1. trigonal AlAgS₂ in #156: PBEsol bulk modulus 88 GPa
2. hexagonal Al₃Ni₂CoZr₃ in #189: HSE06 bulk modulus 150 GPa
3. Zr6RuTeSe in P-6: r2SCAN bulk modulus 123 GPa
4. tetragonal MoW₅Nb₄ in #123: SevenNet-l3i5 (machine-learned potential) bulk modulus 245 GPa
5. Ca2Au2Al in C2/c: PET-OMat-S (machine-learned potential) bulk modulus 54 GPa
6. TiTa6Nb2 in P-3m1: MACE-MPA-0 (machine-learned potential) bulk modulus 172 GPa
7. monoclinic ZnBeTe₂ in #8: PET-OMat-S (machine-learned potential) bulk modulus 49 GPa
8. orthorhombic Pd₄Co₂Fe₂AsP₃ in #42: PBEsol bulk modulus 203 GPa
9. monoclinic PdMoSe₄ in #14: SevenNet-l3i5 (machine-learned potential) bulk modulus 99 GPa
10. MgIn2Ga in I-4m2: PBEsol bulk modulus 48 GPa
11. orthorhombic Co₁₂Ti₃Ta in #71: PET-OMat-S (machine-learned potential) bulk modulus 182 GPa
12. tetragonal Pt₅Rh₄ in #139: PET-OMAD-S (machine-learned potential) bulk modulus 271 GPa